First-principles data

Calculations on orthorhombic CdHg2ZnTe2S2 (#38) with DFT-PBEsol yield an isotropic aggregate V_S of 1.534 km/s and a Debye temperature Θ_D from the average sound velocity of 169.5 K.